Computed values

With DFT (r2SCAN), we obtain for monoclinic LiCu3O2 (P2, #3) a CBM effective mass of 1.18 m₀. Calculations on Rb2CdGeS4 (I-4) with hybrid DFT (HSE06) yield a CBM effective mass of 0.36 m₀. Calculations on orthorhombic Hg4Br5ClI2 (Fmm2, #42) with rVV10 yield a CBM effective mass of 0.17 m₀. Calculations on tetragonal GaTaO4 (gallium tantalate) (I4_1md, #109) with r2SCAN+D3(BJ) yield a CBM effective mass of 0.91 m₀. Calculations on InAlSe2 (Pnma) with DFT (r2SCAN) yield a CBM effective mass of 0.32 m₀. With DFT-PBEsol, we obtain for cubic ZrOsIrAl (F-43m, #216) (remark: doubtful) a CBM effective mass of 0.34 m₀. With DFT (r2SCAN), we obtain for monoclinic Cd3Zn3S2Te4 (Cm, #8) a CBM effective mass of 0.13 m₀. Calculations on rhombohedral CaMgTi2O6 (R3, #146) with revTPSS yield a CBM effective mass of 3.56 m₀. With DFT-PBEsol, we obtain for tetragonal ordered Rb1.5K0.5S (P-4m2, #115) a CBM effective mass of 0.34 m₀. Calculations on monoclinic Rb2CN2 (rubidium carbodiimide) (C2/m, #12) with DFT (r2SCAN) yield a CBM effective mass of 0.60 m₀. Calculations on tetragonal Cs2InCl5 (I4mm, #107) with DFT-PBEsol yield a CBM effective mass of 0.61 m₀. With PBEsol+D3(BJ), we obtain for MgZnCd2Te3Se (Cm) a CBM effective mass of 0.08 m₀.